Computed values

SnCaO<sub>3</sub> [P2<sub>1</sub>/c, #14], neutral vacancy on the Ca sublattice, 40 atoms per supercell by DFT-LDA -> M<sub>tot</sub> per cell 2 μ_B, highest spin moment of any atom 0.425 μ_B
CuAuPtTi [I-4m2, #119], neutral Cu on the Ti site, 32 atoms per supercell by r2SCAN meta-GGA -> mean outward NN displacement Δr around the defect -0.001 Å, max. displacement of host atoms 0.073 Å
V<sub>5</sub>O<sub>12</sub> [P1, #1] by r2SCAN meta-GGA -> highest spin moment of any atom 0.626 μ_B
Ag2Te3 [Immm] by r2SCAN+D3(BJ) -> volume 28 Å³ per atom
Sc<sub>2</sub>PBi(11-20) surface [P6<sub>3</sub>/mmc, #194], 9.4 Å thick by r2SCAN meta-GGA -> workfunction 4.2 eV
Zr<sub>2</sub>Hf<sub>2</sub>CN(100) surface [Cmmm, #65], 15.1 Å thick by HSE06 hybrid DFT -> workfunction 3.4 eV
H6AsNO4 [I-42d], Sn substituting for As, 1 in 4 by TASK (remark: doubtful: the cell's symmetry or starting geometry may have kept it from a lower structure) -> highest spin moment of any atom 0.214 μ_B
Fe<sub>3</sub>Ge [Pm-3m, #221], substitutional Be on the Fe site, 1/24 substitution by r2SCAN meta-GGA -> length of lattice vector a 3.663 Å, average distance from the dopant site to its 12 nearest neighbors 2.562 Å, lattice volume change on a per-atom basis -0.279 %
RuLaAsO [P4/nmm, #129] by r2SCAN meta-GGA -> average DOS within approximately ±0.4 eV of the Fermi level 0.291 states/eV per atom
ordered Mg<sub>0.5</sub>Cd<sub>0.5</sub>Se<sub>0.5</sub>Te<sub>0.5</sub> [Cc, #9] by HSE06 hybrid DFT -> length of lattice vector a 8.876 Å, cell length b 8.874 Å, c-axis lattice parameter 7.675 Å, density ρ 4.614 g/cm³, mean distance to the closest neighbouring atom 2.660 Å, β angle of the conventional unit cell 125.2 deg
Ga<sub>2</sub>InBAs<sub>4</sub>(010) surface [Cm, #8], 9.8 Å thick by DFT (PBEsol) -> ionization potential (IP) 4.9 eV
GaNi<sub>2</sub>S<sub>3</sub>(010) surface [Cc, #9], 16.2 Å thick by r2SCAN meta-GGA -> average DOS within approximately ±0.2 eV of the Fermi level 0.727 states/eV per atom
Al<sub>4</sub>RhIr<sub>2</sub>Ti(11-20) surface [R-3m, #166], 10.7 Å thick by HISS (remark: not the ground state) -> workfunction 4.6 eV
ordered PbS<sub>0.125</sub>Se<sub>0.75</sub>Te<sub>0.125</sub> [Cmmm, #65], neutral vacancy on the Se sublattice (site 2 of 2), 32 atoms per supercell by HSE06 hybrid DFT -> calculated gap between the highest occupied and lowest unoccupied levels 0.000 eV
Hf2SnS6 [P-31m], sheet, 1 layer by r2SCAN+D3(BJ) -> enthalpy of formation -1.3 eV atom⁻¹
γ-Rh<sub>2</sub>SrAs<sub>2</sub>(100) surface, 6.0 Å thick by r2SCAN meta-GGA -> workfunction 4.1 eV
ordered Hg<sub>0.25</sub>Zn<sub>0.75</sub>S<sub>0.75</sub>Te<sub>0.25</sub> [P3m1, #156], substitutional Se on the Te site, 1/4 substitution by r2SCAN meta-GGA -> length of lattice vector a 4.004 Å, c-axis lattice parameter 13.22 Å, average distance from the dopant site to its 4 nearest neighbors 2.446 Å, lattice volume change on a per-atom basis -1.595 %
AlZn<sub>5</sub>Ag<sub>2</sub> [I4/mmm, #139], neutral vacancy on the Ag sublattice, 32 atoms per supercell by r2SCAN meta-GGA -> mean outward NN displacement Δr around the defect -0.075 Å, max. displacement of host atoms 0.092 Å
Au6Ag [P4/mmm] by HSEsol -> average DOS within approximately ±0.4 eV of the Fermi level 0.205 states/eV per atom
ZnLa<sub>3</sub>O<sub>6</sub> [Cmc2<sub>1</sub>, #36] by r2SCAN+SOC -> average DOS within approximately ±0.4 eV of the Fermi level 0.886 states/eV per atom
CuTiHf(110) surface [I4mm, #107], 4.3 Å thick by r2SCAN+D3(BJ)+SOC -> calculated VBM–CBM gap 0.0 eV
Cu<sub>5</sub>Si [Cm, #8], substitutional Ge on the Si site, 1/6 substitution by PET-MAD-S 1.6 (machine-learned potential) -> energy of substitution 0.5 eV
PbSe<sub>2</sub> [I4/mcm, #140], substitutional Ge on the Se site, 1/16 substitution by r2SCAN meta-GGA -> length of lattice vector a 6.462 Å, c-axis lattice parameter 7.808 Å, average distance from the dopant site to its nearest neighbor 2.369 Å, lattice volume change on a per-atom basis -0.440 %
NbOBr<sub>3</sub> [P-42<sub>1</sub>m, #113], neutral vacancy on the Nb sublattice, 40-atom supercell, elemental reference states by r2SCAN+D3(BJ) -> defect formation enthalpy ΔH<sub>f</sub> 9.4 eV
AlAu<sub>6</sub>Y [C2/m, #12], neutral Au on the Y site, 32-atom supercell, elemental reference states by r2SCAN meta-GGA -> defect formation enthalpy ΔH<sub>f</sub> 3.1 eV
SnPd<sub>7</sub>P<sub>2</sub>(110) surface [Fmmm, #69], 5.9 Å thick by BEEF-vdW (remark: doubtful: it includes the strain energy of another functional's geometry) -> surface energy γ 1.1 J m⁻²
Cd<sub>3</sub>Mg<sub>3</sub>S<sub>5</sub>Se [Pm, #6], neutral vacancy on the Mg sublattice (site 1 of 3), 24-atom supercell, elemental reference states by PBEsol+D3(BJ) (remark: doubtful: it includes the strain energy of another functional's geometry) -> defect formation enthalpy ΔH<sub>f</sub> 5.8 eV
Pt<sub>4</sub>Rh(10-11) surface [R-3m, #166], 9.5 Å thick by r2SCAN meta-GGA -> mean distance to the closest neighbouring atom 2.677 Å, slab thickness d between the centres of the outermost atoms 8.731 Å, separation of the closest pair of atoms 2.628 Å
RuB [I4<sub>1</sub>md, #109] by r2SCAN meta-GGA -> length of lattice vector a 2.838 Å, c-axis lattice parameter 10.08 Å, density ρ 9.152 g/cm³, mean distance to the closest neighbouring atom 2.170 Å, separation of the closest pair of atoms 2.170 Å
TlNa<sub>4</sub>I<sub>5</sub> [Immm, #71], substitutional Pb on the Na site (site 1 of 2), 1/12 substitution by TASK -> M<sub>tot</sub> per cell 1 μ_B, highest spin moment of any atom 0.230 μ_B
SnIn<sub>2</sub>TeO<sub>8</sub>(010) surface [Cmmm, #65], 7.0 Å thick by DFT (PBEsol) -> calculated VBM–CBM gap 1.3 eV
RhCoAs<sub>2</sub>(010) surface [P2<sub>1</sub>/m, #11], 7.0 Å thick by PET-OMat-S (machine-learned potential) -> surface energy γ 1.0 J m⁻²